Simulation summary

Zr(CH3C(CH2)CH3)F3* -> ZrF3* + CH3C(CH2)CH3* on D023-ZrAl3(110), Al terminated | harmonic transition-state theory on optB88-vdW//rev-vdW-DF2 (remark: the same calculation in rev-vdW-DF2 missed its lab check on barriers) | 200 °C forward rate constant, log10(k/s⁻¹) -0.6 | 300 °C forward rate constant, log10(k/s⁻¹) 1.8 | 400 °C forward rate constant, log10(k/s⁻¹) 3.5 | log10 of the reverse rate constant in s⁻¹ at 300 °C, per site at unit coverages 6.1
amorphous In-Zn mixed oxide with a molar In-to-Zn ratio of 1:5, Zn atom (bonded to 4 O; 3.96 Å from the defect) at an O vacancy (charge 0; the missing O was bonded to 4 Zn; nearest metals Zn at 1.7 Å, Zn at 1.7 Å, Zn at 1.8 Å, Zn at 2.4 Å and Zn at 3.2 Å) | r2SCAN (remark: not checked against measurements; a learned potential made the glass; with the core hole its sign may differ) | initial-state zinc 1s core-electron binding energy minus its mean value in the film without defects -0.27 eV | defect-induced initial-state shift in the Zn 1s binding energy of the same atom -0.05 eV